Calculations on Ba2AgP (R-3m) with PET-OMAD-S (machine-learned potential) yield a volume of 37 Å³ per atom.
With HSE06, we obtain for ordered Ba<sub>0.5</sub>Ca<sub>0.5</sub>AuZn (P-3m1) a calculated band gap of 0.0 eV.
With PBEsol, we obtain for Bi3GaO (Pm-3m) a volume of 24 Å³ per atom.
With r2SCAN, we obtain for IrIn<sub>6</sub> (P4/mmm) (-1.5% biaxial strain in the (110) plane) a calculated band gap of 0.0 eV.
Calculations on Na<sub>3</sub>H<sub>2</sub>F (P-3m1) with r2SCAN yield a volume of 13 Å³ per atom.
Calculations on CaMg<sub>3</sub>Au<sub>4</sub> (P4/mmm) with PBEsol yield a lowest optical phonon at the zone centre (negative if imaginary) of 20.25 cm⁻¹.
With DD-r2SCANH, we obtain for KNaAu2Te2 (Amm2, No. 38) (at the lattice parameters of KNaAu2Se2) a calculated band gap of 2.4 eV.
Calculations on SrPtGa<sub>3</sub> (I4mm) with PBEsol yield a density of states within about 0.2 eV of the Fermi level of 0.412 states/eV per atom, a shear modulus (Hill average) of 32.03 GPa, a Young's modulus (Hill average) of 84.46 GPa, an elastic constant C11 of 118.5 GPa, an elastic constant C12 of 36.65 GPa and an elastic constant C13 of 67.01 GPa.